Computed values

Crystal & Case & Method & Remark & Result \\
\hline
hydroxyl-terminated bixbyite In2O3(111) with 3.4 bridging OH groups per square nanometer & band of the O-H stretch of OH bonded to two In (one mode per cell) at the reacting site before the step O-H* + MoO2Cl2 → O-MoO2Cl* + HCl, supercell cross-section 1.8 nm² & PBEsol & - & mean length of the stretching bonds 0.973 Å \\
tetragonal SnO & W substituting for Sn (W_{Sn}), at the chemical-potential limit giving the lowest formation energy, Δμ(W) = -0.73 eV, Δμ(Sn) = 0 eV (elemental references) & r2SCAN+rVV10 with HSE06 band edges & an unsure finite-size correction; not checked against measurements & formation energy with Fermi level at valence band top (charge +2) 2.88 eV; formation energy with Fermi level in mid gap 3.15 eV \\
initially bare GaN(10-10) surface at HCl coverage of 2.0 nm⁻² & 0.99 nm^2 surface supercell & r2SCAN+rVV10 & from a provisional projection & mean Cl-Ga ICOHP (added Cl bonded to 1 Ga) -6.81 eV; mean Cl-Ga bond order ICOBI (added Cl bonded to 1 Ga) 0.85 \\
pristine TiN(100) & reaction [C4H9S]* + W(CO)6 → [C4H9S]W(CO)5* + CO at a full inhibitor layer of butanethiol (bound by BuSH → C4H9S* + ½ H2; 5.6 per nm²), 1.78 nm² slab cell, gas phase at 10 Pa & transition-state theory on rev-vdW-DF2//r2SCAN+rVV10 & not checked against measurements; from a constrained structure, not a true saddle; its electronic state is in doubt; the reference layer relaxed to a lower form; with estimated vibrations & Arrhenius activation energy of the reaction from the adsorbed state (250 °C) 5.37 eV; log10 of the rate constant of the reaction from the adsorbed state in s⁻¹ (250 °C) -40.9 \\